DFT results

tetragonal AgAu2InSn2 [P-4m2, #115] by DFT-PBEsol -> bulk elastic modulus 83 GPa
orthorhombic HfCoGa2 [Cmcm, #63] by DFT-PBEsol -> bulk elastic modulus 157 GPa
tetragonal AuCu8 [I4/mmm, #139] by SevenNet-l3i5 (machine-learned potential) -> bulk elastic modulus 152 GPa
tetragonal VCr7 [I4/mmm, #139] by DFT-PBEsol -> bulk elastic modulus 272 GPa
HgTl2PbBr4 [C2/m] by SevenNet-l3i5 (machine-learned potential) (remark: doubtful: it relaxed to a cell whose proportions differ from the given one's by over 8%) -> bulk elastic modulus 5 GPa
monoclinic CaNb2O6 [C2/m, #12] by MACE-MPA-0 (machine-learned potential) -> bulk elastic modulus 90 GPa
YFe2C2 [I4/mmm], on the lattice of LaFe2C2 by DFT-r2SCAN -> bulk elastic modulus 103 GPa
rhombohedral Ta2V3Rh [R-3m, #166] by DFT-r2SCAN -> bulk elastic modulus 230 GPa
monoclinic Fe6CoNi5 [P2/m, #10] by EAM (force field) -> bulk elastic modulus 139 GPa
MnSnCl6 [P312], on the lattice of MgSnCl6 by MACE-MPA-0 (machine-learned potential) -> bulk elastic modulus 30 GPa
cubic K2TaRuO6 [Fm-3m, #225] by MACE-MPA-0 (machine-learned potential) (remark: not the ground state) -> bulk elastic modulus 166 GPa
rhombohedral BaTiP2 [R-3m, #166] by DFT-HSE06 -> bulk elastic modulus 76 GPa
tetragonal Ca2BiI [P4/mmm, #123] by PET-OMat-S (machine-learned potential) -> bulk elastic modulus 28 GPa
NiGeO3 [R-3], R-3 order with 62% unlike pairs by PET-OMat-S (machine-learned potential) (remark: not the ground state) -> bulk elastic modulus 159 GPa
cubic Mg3GeO [Pm-3m, #221] by DFT-PBEsol -> bulk elastic modulus 80 GPa
trigonal RaBi2O6 [P-31m, #162] by PET-MAD-S 1.6 (machine-learned potential) -> bulk elastic modulus 69 GPa